Compound  Space group  System  Functional  Remark  Defect formation energy [eV]
GaMg₃  R3̄m, No. 166  neutral V(Ga) (site 2 of 2), Mg-rich limit, 32-atom supercell  BEEF-vdW  doubtful: it includes the strain energy of another functional's geometry  1.0
WTaS₃Se  -  neutral V(S) (site 1 of 3) in a sheet, 36-site supercell, all Δμ = 0 relative to the elemental phases  HSE  doubtful: it includes the strain energy of another functional's geometry  3.7
MoSeTe  P63mc  neutral Mo vacancy, 24-atom cell, from the pure elements  rev-vdW-DF2  -  3.7
RhMg₂Si  P6₃/mmc, No. 194  neutral V(Rh), 32-site supercell, all Δμ = 0 relative to the elemental phases  r²SCAN  doubtful  3.8
Ti₅GeSi₂  Ama2, No. 40  neutral Ti(Ge), 32-site supercell, all Δμ = 0 relative to the elemental phases  HSE  doubtful: it includes the strain energy of another functional's geometry  3.2
Zn₅Cd₅S₈Se₂  Cm, No. 8  neutral V(Zn) (site 4 of 5), 40-site supercell, all Δμ = 0 relative to the elemental phases  r²SCAN  -  4.1
SnTi₂ZrSe₈  -  neutral V(Ti) in a sheet, 24-site supercell, all Δμ = 0 relative to the elemental phases  HSE  doubtful: it includes the strain energy of another functional's geometry  5.0
KV3Sb5  P6/mmm  neutral Sb vacancy (3-fold site), 27-atom cell, from the pure elements  mBEEF  doubtful: it includes the strain energy of another functional's geometry  1.1
Zn₇HgS₄Te₄  P3m1, No. 156  neutral V(Zn) (site 4 of 7), 48-site supercell, all Δμ = 0 relative to the elemental phases  PBEsol+D3(BJ)  doubtful: it includes the strain energy of another functional's geometry  1.6
Al₇Ag₂CaSr₂  C2/m, No. 12  neutral V(Sr), 36-site supercell, all Δμ = 0 relative to the elemental phases  vdW-DF-cx  doubtful: it includes the strain energy of another functional's geometry  2.5
CuMnFe4O8  F-43m  neutral Cu-on-Fe antisite, 28-atom cell, from the pure elements  N12  doubtful: it includes the strain energy of another functional's geometry  1.6
Zn₂HgPbTe₄  Pmm2, No. 25  neutral V(Zn), 32-site supercell, all Δμ = 0 relative to the elemental phases  SevenNet-l3i5+D3(BJ) (machine-learned potential)  -  0.6